Simulation summary

DFT (r2SCAN) predicts that a neutral missing S atom (site 2 of 4) in pseudo-hollandite TlCr5S8 (28-atom host supercell) (remark: not the ground state) has a net magnetic moment of the simulation cell (spin only) of 32 Bohr magnetons and a maximum site-projected spin moment of 3.316 Bohr magnetons.
r²SCAN0 gives Mg substituting for In (site 3 of 4) in In2AlP3 in P3m1 (on 1 of 16 sublattice sites) (remark: doubtful) a net magnetic moment of the simulation cell (spin only) of 0.000 Bohr magnetons and a maximum site-projected spin moment of 0.000 Bohr magnetons.
DFT (PBEsol) gives Mo substituting for Si in stannite Cu2ZnSiTe4 (on 1 of 5 sublattice sites) a net magnetic moment of the simulation cell (spin only) of 2 Bohr magnetons and a maximum site-projected spin moment of 1.352 Bohr magnetons.
r²SCAN+rVV10 gives Fe substituting for Ge in α-germanium monotelluride (doped with 12.5% iron) (remark: doubtful: the run may have ended in a false, metastable or unconverged electronic or spin state) a net magnetic moment of the simulation cell (spin only) of 3.906 Bohr magnetons.
r²SCAN+rVV10 gives a neutral missing Sr atom in SrInP in P3m1 (27-atom host supercell) (remark: doubtful) a net magnetic moment of the simulation cell (spin only) of 0.168 Bohr magnetons and a maximum site-projected spin moment of 0.019 Bohr magnetons.
DFT (r2SCAN) predicts that a neutral F interstitial in Ba2F2BrI in P4mm (24-atom host supercell) (remark: doubtful) has a net magnetic moment of the simulation cell (spin only) of 0.333 Bohr magnetons and a maximum site-projected spin moment of 0.107 Bohr magnetons.
TM predicts that As substituting for S (site 2 of 2) in ZnIn2S2Se2 in P1 (1 in 10) has a net magnetic moment of the simulation cell (spin only) of 1 Bohr magnetons and a maximum site-projected spin moment of 0.334 Bohr magnetons.
mBJ gives Nb substituting for Mg in rock-salt magnesium selenide (on 1 of 16 sublattice sites) a net magnetic moment of the simulation cell (spin only) of 3 Bohr magnetons and a maximum site-projected spin moment of 2.321 Bohr magnetons.
r²SCAN+D4 gives a neutral Rb interstitial in RbLiTeCl6 in P312 (27-atom host supercell) a net magnetic moment of the simulation cell (spin only) of 1 Bohr magnetons and a maximum site-projected spin moment of 0.141 Bohr magnetons.
DFT (r2SCAN) predicts that Si substituting for Sb in Al5NAs3Sb in P1 (on 1 of 4 sublattice sites) (remark: doubtful) has a net magnetic moment of the simulation cell (spin only) of 0.444 Bohr magnetons and a maximum site-projected spin moment of 0.052 Bohr magnetons.
DFT (PBEsol) predicts that a neutral missing Zn atom (site 6 of 6) in MgZn6S6Se in R3m (42-atom host supercell) (remark: doubtful: the moment doesn't fit the electron count, so bands are partly filled on this k-mesh) has a net magnetic moment of the simulation cell (spin only) of 0.813 Bohr magnetons and a maximum site-projected spin moment of 0.111 Bohr magnetons.
mTASK gives Co substituting for Rh in InRhF6 in R-3 (on 1 of 4 sublattice sites) a net magnetic moment of the simulation cell (spin only) of 4 Bohr magnetons and a maximum site-projected spin moment of 3.270 Bohr magnetons.
r²SCAN+D3(BJ) gives a neutral Cd-on-Cl antisite in CsScCdCl6 in P312 (27-atom cell) a net magnetic moment of the simulation cell (spin only) of 1 Bohr magnetons and a maximum site-projected spin moment of 0.183 Bohr magnetons.
AM05 predicts that a neutral missing F atom (site 2 of 3) in BaSn2F5I in Pmma (36-atom host supercell) has a net magnetic moment of the simulation cell (spin only) of 1 Bohr magnetons and a maximum site-projected spin moment of 0.325 Bohr magnetons.
DFT (PBEsol) gives Na substituting for Mg in Mg2AgAlS4 in I-42m (on 1 of 10 sublattice sites) a net magnetic moment of the simulation cell (spin only) of 0.918 Bohr magnetons and a maximum site-projected spin moment of 0.058 Bohr magnetons.
DFT (PBEsol) gives Br substituting for S (site 3 of 4) in HfZrS2Se2 in P3m1 (on 1 of 12 sublattice sites) (remark: doubtful) a net magnetic moment of the simulation cell (spin only) of 0.000 Bohr magnetons and a maximum site-projected spin moment of 0.000 Bohr magnetons.
DFT (PBEsol) gives In substituting for Ge (site 1 of 2) in Al2Ge2O7 in P21/m (1 in 8) a net magnetic moment of the simulation cell (spin only) of 1 Bohr magnetons and a maximum site-projected spin moment of 0.394 Bohr magnetons.
DFT (PBEsol) predicts that Ge substituting for In in Cu2InAlTe4 in I-4 (on 1 of 5 sublattice sites) (remark: doubtful: the k-mesh, or the interpolation on it, may be too coarse) has a net magnetic moment of the simulation cell (spin only) of 0.233 Bohr magnetons and a maximum site-projected spin moment of 0.025 Bohr magnetons.
DFT (PBEsol) predicts that a neutral missing Al atom (site 4 of 4) in InGaAl4As6 in P3m1 (48-atom host supercell) (remark: doubtful: the moment doesn't fit the electron count, so bands are partly filled on this k-mesh) has a net magnetic moment of the simulation cell (spin only) of 0.783 Bohr magnetons and a maximum site-projected spin moment of 0.118 Bohr magnetons.
DFT (r2SCAN) predicts that Si substituting for P in CaSnP2O8 in C2/m (on 1 of 6 sublattice sites) has a net magnetic moment of the simulation cell (spin only) of 1 Bohr magnetons and a maximum site-projected spin moment of 0.631 Bohr magnetons.
r²SCAN+rVV10 gives As substituting for S (next to 2 Ag and 2 Pt) in Pt2AgS4 in P2/m (1 in 16) a net magnetic moment of the simulation cell (spin only) of 1 Bohr magnetons and a maximum site-projected spin moment of 0.311 Bohr magnetons.
DFT (r2SCAN) gives Ge substituting for As in CsH6AsC2Se2 in C2/c (on 1 of 4 sublattice sites) a net magnetic moment of the simulation cell (spin only) of 1 Bohr magnetons and a maximum site-projected spin moment of 0.292 Bohr magnetons.
r²SCAN+D3(BJ) predicts that In substituting for Sr in antiferrodistortive strontium titanium oxide (on 1 of 8 sublattice sites) (remark: doubtful: the cell's symmetry or starting geometry may have kept it from a lower structure) has a net magnetic moment of the simulation cell (spin only) of 0.000 Bohr magnetons and a maximum site-projected spin moment of 0.000 Bohr magnetons.
PBEsol+SOC predicts that a neutral missing Sn atom (site 1 of 2) in Pb3TiSn2O9 in P3m1 (30-atom host supercell) (remark: doubtful: the moment doesn't fit the electron count, so bands are partly filled on this k-mesh) has a net magnetic moment of the simulation cell (spin only) of 2.509 Bohr magnetons, a maximum site-projected spin moment of 0.663 Bohr magnetons and a maximum magnitude of the site-projected orbital moment of 0.004 Bohr magnetons.
DFT-LDA predicts that Sb substituting for Zn (next to 4 Te) in Zn5STe4 in Cm (on 1 of 25 sublattice sites) has a net magnetic moment of the simulation cell (spin only) of 0.902 Bohr magnetons and a maximum site-projected spin moment of 0.573 Bohr magnetons.
DFT (r2SCAN) gives Ir substituting for Si in orthorhombic silicon disulfide (on 1 of 16 sublattice sites) a net magnetic moment of the simulation cell (spin only) of 1 Bohr magnetons and a maximum site-projected spin moment of 0.427 Bohr magnetons.
DFT-LDA gives Ga substituting for Zn in HgZnTe2 in P6_3mc (on 1 of 8 sublattice sites) (remark: doubtful) a net magnetic moment of the simulation cell (spin only) of 0.000 Bohr magnetons and a maximum site-projected spin moment of 0.000 Bohr magnetons.
DFT-LDA gives Ta substituting for Zr in zirconium germanate in C2/c (on 1 of 4 sublattice sites) a net magnetic moment of the simulation cell (spin only) of 0.997 Bohr magnetons and a maximum site-projected spin moment of 0.379 Bohr magnetons.
r²SCAN+D4 predicts that the neutral H interstitial in cubic barium fluoride in Fm-3m (24-atom host supercell) has a net magnetic moment of the simulation cell (spin only) of 1 Bohr magnetons and a maximum site-projected spin moment of 0.835 Bohr magnetons.
DFT (PBEsol) gives a neutral missing O atom (3-fold site) in grattarolaite (Fe3PO7) (33-atom host supercell) (remark: not the ground state) a net magnetic moment of the simulation cell (spin only) of 43 Bohr magnetons and a maximum site-projected spin moment of 4.002 Bohr magnetons.
HLE16 predicts that Co substituting for vanadium in kagome-staircase nickel orthovanadate (on 1 of 4 sublattice sites) has a net magnetic moment of the simulation cell (spin only) of 18 Bohr magnetons and a maximum site-projected spin moment of 2.773 Bohr magnetons.
MS1 predicts that Ca substituting for Ta in Ba2LaTaO6 in R-3 (1 in 4) has a net magnetic moment of the simulation cell (spin only) of 3 Bohr magnetons and a maximum site-projected spin moment of 0.381 Bohr magnetons.